We ran PET-OMat-S (machine-learned potential) on Ba2MnCo3Sb4 (C222, orthorhombic) and found that its polycrystalline shear wave velocity is 1.898 km s⁻¹ and its Θ_D (elastic) is 219.1 K.
When Sn2SiGe2 (R3m, rhombohedral) (at 4 GPa) is calculated with r2SCAN+SOC, the average DOS within approximately ±0.2 eV of the Fermi level is 0.097 states/eV per atom.
We ran DFT (LDA) on YbNi4Zn (F-43m, cubic) (on the lattice of YbNi4Au) (remark: 4f moments left out) and found that its largest on-site spin moment is 0.000 μB.
When Cu2SiSe3 (Cc, monoclinic) is calculated with DFT (LDA), the E_form is -0.28 eV/atom.
We ran DFT-HSE06 on ZrTaO4F (P222_1, orthorhombic) and found that its E_form is -3.30 eV/atom.
We ran HSE12s on Ta2NbWCu2 (Cmmm) and found that its calculated VBM–CBM gap is 0.00 eV.
We ran PET-MAD-S 1.6 (machine-learned potential) on Ta3Mo5 (P4/mmm, tetragonal) (remark: without LO-TO splitting) and found that its maximum zone-center phonon frequency (no LO-TO splitting) is 244 cm^-1.
When CoZnSb (F-43m) is calculated with DFT-HSE06, the average volume per atom is 16.5 Å³ per atom.
We ran r2SCAN+D4 on magnesium selenate (I-4, tetragonal) (+0.75% biaxial strain in the (001) plane) and found that its calculated VBM–CBM gap is 5.02 eV.
When Al2NP (R3m, rhombohedral) is calculated with DFT-r2SCAN, the average volume per atom is 15.0 Å³ per atom.
We ran DFT-HSE06 on B2 potassium hydride (+1.2% biaxial strain in the (001) plane) and found that its frequency of the lowest Γ-point optical mode (negative values denote imaginary frequencies) is 364.8 cm^-1.
When TiPdPtAu (I-4m2, tetragonal) is calculated with WC, the average DOS within approximately ±0.2 eV of the Fermi level is 0.402 states/eV per atom and the ⟨v_F⟩ is 4.695 10⁵ m/s.
When CsIrTe2 (P63/mmc) is calculated with SCAN (remark: doubtful: it includes the strain energy of another functional's geometry), the E_form is -0.64 eV/atom.
We ran DFT-HSE06 on Sc3InN4 (Cmmm, orthorhombic) (+4.5% biaxial strain in the (001) plane) and found that its calculated VBM–CBM gap is 1.62 eV.
We ran DFT-HSE06 on Nb6Cu3Ag (Amm2, orthorhombic) (-2.25% biaxial strain in the (010) plane, other dimensions held) and found that its calculated VBM–CBM gap is 0.00 eV.
When TiTaWMo (Pm, monoclinic) is calculated with r2SCAN+rVV10, the average DOS within approximately ±0.2 eV of the Fermi level is 0.950 states/eV per atom and the ⟨v_F⟩ is 4.141 10⁵ m/s.
We ran SCAN+rVV10 on BeMg3Te4 (Cm, monoclinic) (-1.5% uniaxial strain along [010], other dimensions held) and found that its elastic strain energy is 1.450 meV atom⁻¹ and its uniaxial stress (tension positive) is -1.017 GPa.
When NaLiZrSe3 (C2/m) (-0.8% biaxial strain in the (001) plane) is calculated with DFT-PBEsol, the average volume per atom is 21.5 Å³ per atom.
When SrCaN4 (C2, monoclinic) (-1% uniaxial strain along [010]) is calculated with LAK, the average DOS within approximately ±0.2 eV of the Fermi level is 0.432 states/eV per atom.
We ran MACE-MPA-0 (machine-learned potential) on BaSnHgO2Cl2 (Cm, monoclinic) and found that its E_form is -1.65 eV/atom.
When Ga2BiPO8 (Cmmm, orthorhombic) is calculated with DFT-HSE06, the calculated VBM–CBM gap is 1.28 eV.
We ran DFT-PBEsol on Li2InAlTe4 (I-4, tetragonal) and found that its B_0 is 28 GPa.
We ran DFT-HSE06 on YScSbAsO8 (I-4m2, tetragonal) and found that its calculated VBM–CBM gap is 4.69 eV.
We ran DFT-PBEsol on Cd5BeS4Se2 (Pmm2) and found that its E_form is -0.64 eV/atom.
We ran DFT-PBEsol on Mg2SeTe (R-3m, rhombohedral) (-2.4% biaxial strain in the (0001) plane, other dimensions held) and found that its elastic strain energy is 13.15 meV atom⁻¹ and its ⟨σ_∥⟩ (tension positive) is -3.684 GPa.
When Ir2Si3 (P6_3/mmc, hexagonal) is calculated with PET-OMat-S (machine-learned potential), the elastic stiffness c44 is 82.06 GPa and the ν_VRH is 0.362.
When Ta2Al (Fmmm) (on the lattice of Mo2Al) is calculated with DFT-r2SCAN, the mean nearest-neighbour distance is 2.658 Å and the mean Ta-site bond distance (CN = 8) is 2.722 Å.
When Ga5Al2P3Sb4 (R3m) (at 1.5 GPa) is calculated with DFT-HSE06, the average volume per atom is 24.6 Å³ per atom.
When Cs2Fe4Se3S (Amm2, orthorhombic) is calculated with DFT-PBEsol, the Θ_D (elastic) is 317.9 K.
When Pb4SSe2Te (Pmm2, orthorhombic) is calculated with DFT-r2SCAN, the directional harmonic mean hole mass ⟨1/m_h*⟩⁻¹ is 0.170 m_e.
When Sc2TeS (R-3m, rhombohedral) (on the lattice of Y2TeS) is calculated with DFT-r2SCAN, the mean nearest-neighbour distance is 2.830 Å and the mean Sc-site bond distance (CN = 3) is 2.716 Å.
When Ca3GeO5 (P-43m, cubic) is calculated with DFT (LDA) (remark: without LO-TO splitting), the maximum zone-center phonon frequency (no LO-TO splitting) is 784 cm^-1.